Calculated properties

Within DFT (PBE), ZrCs2F4Cl2 (P4/mmm) is found to have a lowest optical phonon at the zone centre (negative if imaginary) of -35.53 cm⁻¹.
SnAl2O5 (Pnma) was studied in rigid-ion Morse (force field), where its lowest optical phonon at the zone centre (negative if imaginary) equals -94.86 cm⁻¹.
Within SevenNet-l3i5 (machine-learned potential), NbFeSn2O6 (P4/mmm) is found to have a lowest optical phonon at the zone centre (negative if imaginary) of -208.2 cm⁻¹.
Within DFT (PBE), TaCo2Al (P4/mmm) is found to have a lowest optical phonon at the zone centre (negative if imaginary) of 138.8 cm⁻¹.
t-HfO2 (P = 8 GPa) was studied in r2SCAN meta-GGA, where its lowest optical phonon at the zone centre (negative if imaginary) equals 112.1 cm⁻¹, its mean electronic relative permittivity equals 4.768, its long-wavelength refractive index (mean over directions) equals 2.183 and its birefringence (extraordinary less ordinary index) equals -0.090. When HfO2 (phase not stated) at ambient pressure is measured, the electronic permittivity is 4 (from refractive index squared) and the refractive index is 2.122 (at 589 nm).
Within PBE+D3(BJ), CdI2-type HfS2 (under biaxial strain of -1.5% in the (0001) plane) is found to have a lowest optical phonon at the zone centre (negative if imaginary) of 158.5 cm⁻¹.
MgB2Cl8 (P-3m1) was studied in SevenNet-0+D3(BJ) (machine-learned potential), where its lowest optical phonon at the zone centre (negative if imaginary) equals -46.67 cm⁻¹.
Within DFT (PBEsol), SnAg2Au (Fm-3m) is found to have a lowest optical phonon at the zone centre (negative if imaginary) of 84.22 cm⁻¹.